Simulation summary

CuMnO2 (C2/m)
functional: r2SCAN, with a whole hole
full-core-hole (FCH) O 1s photoabsorption cross section at the lowest-energy peak: 0.959 Mb
O K-edge first-peak energy with a full core hole: 532.85 eV
O K-edge energy at the first inflection point (full core hole): 530.2 eV
position of the most intense feature in the oxygen K-edge spectrum calculated with a full 1s hole: 541.2 eV

Cu₆IO₈Y (Fm-3m), element: O, hole: whole
functional: r2SCAN, with a whole hole
full-core-hole (FCH) O 1s photoabsorption cross section at the lowest-energy peak: 0.532 Mb

Ca₅MnO₆ (C2/m)
functional: r2SCAN, with a whole hole
full-core-hole (FCH) O 1s photoabsorption cross section at the lowest-energy peak: 1.331 Mb
O K-edge first-peak energy with a full core hole: 533.1 eV
O K-edge energy at the first inflection point (full core hole): 532.5 eV
position of the most intense feature in the oxygen K-edge spectrum calculated with a full 1s hole: 533.1 eV

CaMnNaO₄ (Cmcm)
functional: r2SCAN, with a whole hole
full-core-hole (FCH) O 1s photoabsorption cross section at the lowest-energy peak: 0.913 Mb
O K-edge first-peak energy with a full core hole: 529.7 eV
O K-edge energy at the first inflection point (full core hole): 529.1 eV
position of the most intense feature in the oxygen K-edge spectrum calculated with a full 1s hole: 529.7 eV